compound; symmetry; functional; result
GaNi₂O₆Sb; R3; PBEsol; "elastic constant C33 269.8 GPa; elastic constant C44 86.66 GPa; largest atomic spin magnetic moment 1.430 μB; Poisson's ratio (Hill) 0.316; longitudinal sound velocity vl (polycrystalline) 6.813 km s⁻¹; transverse elastic wave velocity in the polycrystal 3.531 km s⁻¹"
CHf₄O; Cmmm; PBEsol; atomic volume 15 A^3/atom